First-principles data

DFT (r2SCAN) predicts that a (0 1 0) slab of scandium vanadium oxide ScVO₄ [#13] (5.2 Å thick layer) has a surface energy per unit area of 0.2 J/m^2.

DFT-PBEsol predicts that Zr6N5O [C2/m] has an incompressibility of 254 GPa.

r2SCAN+rVV10 predicts that Mg substituting for Ag in AgC2N3 [Pnma] (1 in 8) (remark: doubtful: it relaxed to a cell whose proportions differ from the given one's by over 8%) has a calculated largest Eg near the Fermi energy of 2.155 eV and a calculated electronic gap between occupied and empty levels of 0.334 eV.

hybrid DFT (HSE06) predicts that a neutral Zn-on-Al antisite (site 2 of 2) in ZnAl4GeN6 [Cm] (36-atom cell, from the pure elements) (remark: doubtful: it includes the strain energy of another functional's geometry) has a ΔEf of 5.1 eV.

DFT-PBEsol gives a (1 1 0) slab of Fe-Pt-Ni compound Fe₂Pt₃Ni [#123] (7.6 Å thick layer) a work function φ of 5.1 eV.

DFT-PBEsol predicts that CeSb [Fm-3m] has a cell parameter a of 6.263 Å, a density ρ of 7.079 g/cm^3, a mean nearest-neighbour (NN) spacing of 3.132 Å and a min. internuclear distance of 3.132 Å. As measured, it has a = 6.412 Å (NaCl type).

PET-MAD-S 1.6 (machine-learned potential) predicts that a substitutional fluorine impurity at the nitrogen site (next to 2 Hf and 4 Sc) in scandium hafnium nitride Sc₅Hf₃N₈ [#166] (site fraction 1/16) has a substitution energy of -0.1 eV.

DFT-PBEsol predicts that the Mn-Co-Pd-Ni compound Mn₂CoPd₃Ni₉ [#8] has a DOS near EF (about ±0.4 eV) of 1.434 states/eV per atom, a DOS spin polarization near EF of -29.91 %, a maximum site-projected spin moment of 2.870 μB and an alloy formation enthalpy from the R3m parent compounds CoPdNi₃ and MnPdNi₃ of -10.94 meV atom⁻¹.

optB88-vdW gives the tantalum niobium molybdenum sulfide TaNb₂MoS₈ [#25] a DOS near EF (about ±0.4 eV) of 0.582 states/eV per atom.

r2SCAN+D3(BJ) gives Si substituting for N (6-fold site) in ZnHfN2 [P3m1] (1 in 18) a total magnetization of the cell of 1 μB and a maximum site-projected spin moment of 0.203 μB.

MACE-MPA-0 (machine-learned potential) predicts that the Zr-Co-Pt-Al compound Zr₃Co₂PtAl₃ [#189] has a Voigt–Reuss–Hill shear modulus of 48.64 GPa, a VRH Young's modulus of 131.1 GPa, an elastic tensor component C11 of 204.1 GPa, an elastic tensor component C12 of 97.77 GPa, an elastic tensor component C13 of 130.4 GPa and an elastic tensor component C33 of 165.0 GPa.

hybrid DFT (HSE06) predicts that the Ru-Co-Ni compound RuCoNi₂ [#166] has a magnetic moment per atom of 1.3 μB/atom.